{"compound": "hexagonal AlRbSi", "space_group": "#194", "method": "PET-OMAD-S (machine-learned potential)", "heat of formation [eV atom⁻¹]": 0.02}
{"compound": "tetragonal AlCd2LiS4", "space_group": "#121", "method": "r2SCAN+rVV10+SOC", "effective mass of electrons [mₑ]": 0.25}
{"compound": "monoclinic PbB2SeS3", "space_group": "#5", "method": "RPA@r2SCAN", "heat of formation [eV atom⁻¹]": -0.57}
{"compound": "rhombohedral PbCd3Se4", "space_group": "#160", "method": "HSE06 hybrid DFT", "remark": "without LO-TO splitting", "ω_max(Γ) [cm^-1]": 192}